## Sb2S2Te [R-3m, No. 166], biaxial ε∥ = +1.5%, (0001) plane
optB86b-vdW results
V/N: 27.2 Å³ per atom